DFT results

amorphous In-Ga-Zn oxide (In:Ga:Zn = 1:4:1), O atom (neighbours Ga at 1.84 Å (which has 3 O), Ga at 1.85 Å (4 O), Zn at 1.98 Å (4 O); 3.17 Å from the defect) at an O vacancy (charge +1; the missing O was bonded to 2 Ga and 1 Zn; nearest metals Zn at 1.8 Å, Ga at 1.8 Å, Ga at 2.3 Å, Zn at 3.5 Å and In at 3.6 Å) by r2SCAN meta-GGA (remark: not checked against measurements; a learned potential made the glass; this form is never the stable one in HSE06) -> ¹⁷O isotropic hyperfine coupling constant -45.5 MHz, principal ¹⁷O hyperfine coupling constant of smallest magnitude -29.8 MHz, intermediate-magnitude principal component of the oxygen-17 hyperfine interaction -30.1 MHz, ¹⁷O hyperfine principal value (largest in magnitude) -76.5 MHz
the gas-phase reaction SnH3(OMe) → SnH2 + MeOH by transition-state theory on CCSD(T)//PBE0-D3(BJ) (remark: not checked against measurements) -> log10 k_uni (s⁻¹) in the high-pressure limit at 200 °C -8.0, log10 k_uni (s⁻¹) in the high-pressure limit at 300 °C -4.2, log10 k_uni (s⁻¹) in the high-pressure limit at 400 °C -1.5
reactant-side complex (gas-phase oxidative addition, Ni(CO)₃ + SiH₂Cl₂ → Ni(SiH₂Cl)Cl(CO)₃), singlet spin state by PW6B95-D3(BJ)//ωB97X-D3(BJ) (remark: not checked against measurements) -> H − H(separated reactants) at 298 K -16.9 kJ/mol
amorphous HfO₂/amorphous InGaZnO₄ heterostructure, model's 7 O atoms bonded to two In, one Ga and one Zn in the amorphous InGaZnO4 in a stack by PBEsol on HSE06 geometries (remark: atoms' shifts narrowly missed their lab check; one small model of the interface) -> average initial-state binding-energy shift ΔEB of the O 1s level from its mean in the interior of the amorphous InGaZnO₄ -0.02 eV, lowest value of the initial-state O 1s core-level shift (CLS) with the mean line inside the a-InGaZnO₄ layer taken as zero -0.39 eV, maximum initial-state O 1s XPS chemical shift, measured from the mean peak position inside the amorphous InGaZnO₄ 0.50 eV
ClF₃ adsorbed on the α-cristobalite SiO₂ (101) surface (4.9 single silanols nm⁻²), coverage 0.61 per nm², reacted: split into OHF2Cl (with OH from the surface, unbound) and F (on Si), 1 Cl-F bond opened by ωB97M-V//r²SCAN+rVV10 (remark: the same calculation in r2SCAN+rVV10 missed its lab check; other products may be lower) -> reactive adsorption energy from the gas (negative if exothermic) -0.95 eV
rhombohedral Al₂O₃ [R3̄c, #167], cleavage fracture on (101̄1) planes, corundum phase, O termination on both faces, interlayer spacing 0.44 Å at the cleavage plane by r2SCAN meta-GGA (remark: on a k-mesh that may miss the band edges) -> computed Eg (rigid opening δ = 1.05 Å) 3.80 eV, computed Eg (rigid opening δ = 1.4 Å) 2.98 eV, computed Eg (rigid opening δ = 1.9 Å) 2.27 eV, computed Eg (rigid opening δ = 2.6 Å) 1.86 eV, computed Eg (rigid opening δ = 3.6 Å) 1.79 eV
the reaction TaHI4* + H* → TaI4* + H2* on Al-terminated Al3Ta(110) by rev-vdW-DF2 (remark: this method missed its lab check) -> ETS − EIS, with the reactants adsorbed separately as the initial state 1.13 eV
PH₃ on pristine TiN(111) with an outermost Ti layer, coverage 1.08 per nm², reacted: split into PH (on Ti) and 2 × H (on Ti), 2 P-H bonds opened by RPBE (remark: the same calculation in r2SCAN+rVV10 missed its lab check; the slab's magnetism is unchecked; other products may be lower) -> reactive adsorption energy from the gas (negative if exothermic) -4.27 eV
β-Si3N4 [P63/m], B on Si's site next to a vacancy of N, charge +1, spin 1/2, on the N site with 3 Si at a mean 1.73 Å, about Cs symmetry, nucleus: B with 3 N at 1.47 to 1.50 Å, part of the defect, 3.67 Å from the atom with the most spin by DD-PBE0 on HSE06 geometries (remark: this charge is never the stable one) -> ¹¹B isotropic HFCC -0.02 MHz, b(¹¹B) (A∥ = a + 2b) 0.60 MHz, e²qQ/h for ¹¹B 3.41 MHz, N↑ − N↓ in the atom's Voronoi cell 0.016 electrons
tetragonal InBi [P4/nmm, #129], relaxed using the r2SCAN functional by PBEsol + Boltzmann transport with a constant mean free path (remark: the same calculation in r2SCAN missed its lab check; without dispersion, so weakly bound layers or chains may lie too far apart; the mean Hall coefficient's sign depends on the scattering that is assumed) -> low-field ordinary Hall constant at 295 K for a field applied along the a direction (positive if hole-like) 3.59 ×10⁻¹⁰ m³/C, ordinary Hall resistivity per unit field ρH/B at 295 K for weak B along c (negative for electron-like conduction) 10.8 ×10⁻¹⁰ m³/C, ordinary RH at 295 K (low-field limit, directional average, negative if electron-like) 5.99 ×10⁻¹⁰ m³/C
gas-phase dissociative ionization e⁻ + Ir(iPr-amd)(CO)2 → Ir(CO)2⁺ + iPr-amd + 2 e⁻, iPr-amd: N,N'-diisopropylacetamidinato by ωB97M-V//ωB97X-D3(BJ) (remark: not checked against measurements; a ground state's spin is unsure) -> thermochemical threshold Eth(0 K) 12.84 eV
single Au adatom at an A-type step on Au(111) by transition-state theory on RPBE with r²SCAN+rVV10's prefactor (remark: the same calculation in r2SCAN+rVV10 missed its lab check on barriers; only a scale, as the barrier is under 3 kT) -> intralayer hop rate per path on the terrace, 250 °C 9.5e+10 s⁻¹, intralayer hop rate per path on the terrace, 400 °C 1.7e+11 s⁻¹
pair of neutral O and Xe atoms in vacuum, lowest-energy state found, with respect to the isolated atoms by scalar-relativistic MP2 (remark: not checked against measurements) -> interaction energy ΔE_int at 0.2 Å 7910.8 eV, interaction energy ΔE_int at 0.25 Å 4877.2 eV, interaction energy ΔE_int at 0.3 Å 3220.3 eV, interaction energy ΔE_int at 0.35 Å 2246.0 eV, interaction energy ΔE_int at 0.4 Å 1615.9 eV, interaction energy ΔE_int at 0.45 Å 1176.7 eV
gaseous WH2(SiH3)Cp by ωB97M-V//ωB97X-D3(BJ) (remark: a ground state's spin is unsure; strong spin-orbit coupling is left out) -> ΔE(triplet → singlet) 11.1 kJ/mol
the reaction CH3C(O)CC(CH3)O* → CH3CCC(CH3)O* + O* on Al-terminated RuAl(100) by harmonic transition-state theory on rev-vdW-DF2 (remark: this method missed its lab check on barriers) -> 200 °C forward rate constant, log10(k/s⁻¹) 1.5, 300 °C forward rate constant, log10(k/s⁻¹) 3.4, 400 °C forward rate constant, log10(k/s⁻¹) 4.8, 300 °C reverse rate constant per site at unit coverages, log10(k/s⁻¹) 5.6
gas-phase reaction CoHBr → Co + HBr by transition-state theory on r²SCAN-D4//PBE0-D3(BJ) (remark: not checked against measurements; the saddle lies below the separated products) -> log10 k_uni (s⁻¹) in the high-pressure limit at 200 °C -9.9, log10 k_uni (s⁻¹) in the high-pressure limit at 300 °C -5.5, log10 k_uni (s⁻¹) in the high-pressure limit at 400 °C -2.5
H-transfer step from adsorbed CH₃CHCH₂ to the Mo(111) surface, CH₃CHCH₂* → CH₂CHCH₂* + H* by RPBE//rev-vdW-DF2 (remark: not checked against measurements) -> surface reaction energy ΔE, each adsorbate in its own cell -0.27 eV
aqueous protolysis reaction [Hf(OH)(H₂O)₇]³⁺ ⇄ [Hf(OH)₂(H₂O)₆]²⁺ + H⁺ by PBE0-D3(BJ)/SMD//B3LYP-D4 with 12 explicit outer waters (remark: the same calculation in ωB97M-V/SMD missed its lab check; the method's mean absolute error on like measurements is 2.2 log units) -> acidity constant pK_a at 25 °C 0.6
Mn in fcc Rh (at the Σ3 (111)[11̄0] coherent twin STGB), Rh-site substitution, solute areal density 1.33 nm⁻² by DFT-LDA -> μ(Mn solute) 2.67 Bohr magnetons
low-density non-crystalline InGaZnO₄ (mass density 5.24 g/cm³), O atom (neighbours Ga at 1.84 Å (which has 3 O), Ga at 1.85 Å (4 O), Zn at 2.13 Å (4 O); 3.32 Å from the defect) at an O vacancy (charge +1; the missing O was bonded to 2 Ga and 1 Zn; nearest metals Ga at 1.8 Å, Zn at 2.1 Å, Ga at 2.7 Å, Zn at 3.1 Å and Zn at 3.6 Å) by HSE06 on r²SCAN geometries (remark: a learned potential made the glass; this form is never the stable one in HSE06) -> local s spin magnetization inside the PAW sphere 0.005 electrons, p component of the local spin magnetization in the PAW sphere 0.049 electrons
amorphous Ga2O3, Ga atom (bonded to 5 O at 1.88 to 2.00 Å), defect-free, quenched sample 4 by r2SCAN meta-GGA (remark: such values missed their lab check; a learned potential made the glass) -> gallium-71 quadrupolar coupling C_Q 17.1 MHz, η (EFG) 0.44
reaction CoF(CO)(g) + e⁻ → Co(CO)⁻(g) + F(g) by r²SCAN-D4//ωB97X-D3(BJ) (remark: not checked against measurements) -> thermochemical threshold Eth(0 K) 4.57 eV
amorphous HfO₂/amorphous In₃GaZn₂O₈ heterostructure, Zn atom (bonded to 4 O at 1.88 to 2.03 Å; 1.3 Å into the amorphous HfO2 from the interface) in a stack by HSE06 ΔSCF (remark: atoms' shifts narrowly missed their lab check; one small model of the interface; includes this model's interface dipole) -> zinc 2p binding energy minus its average over the interior of the amorphous In₃GaZn₂O₈ layer -0.02 eV
Te-substituted Si₃Ge (P-4m2, 12.5% of the Ge sublattice, dopant concentration 1.5×10²¹ cm⁻³), non-SOC calculation, ordered alloy host at its undoped r2SCAN lattice constants, periodic neutral impurity array by HSE06 on r²SCAN geometries (remark: not checked against measurements) -> energy of the conduction valley at 0.33 of the way from Γ to Z relative to the band edge (undoped host) 0.180 eV, change on doping in the energy of the conduction valley at 0.33 of the way from Γ to Z relative to the band edge 0.261 eV